DFT results

Task: estimate the DFT (PBEsol) result for a neutral O vacancy (site 1 of 5) in Ba2NiTe4O10Cl2 (P-1) (38-atom cell).
Answer: total magnetization of the cell 4 μB and largest on-site spin moment 1.495 μB

Task: estimate the DFT (PBEsol) result for Ba4SbS2 (P2_1/m, monoclinic).
Answer: average DOS within approximately ±0.4 eV of the Fermi level 0.571 states/eV per atom

Task: estimate the LAK result for a 2D sheet of MoTe2 (P-6m2, hexagonal) (4-layer slab).
Answer: electron effective mass 0.54 m_0

Q: What does DFT (r2SCAN) give for Ti2Mo3Si4 (P21/c)?
A: The average DOS within approximately ±0.4 eV of the Fermi level is 0.649 states/eV per atom.